Calculations on In on Si's site in fluorite-type CoSi2 (Fm-3m) with DFT-r2SCAN (remark: not checked against measurements) yield a triply degenerate eigenvalue of the elastic dipole tensor (> 0 for dilatation of the crystal) of 13.1 eV.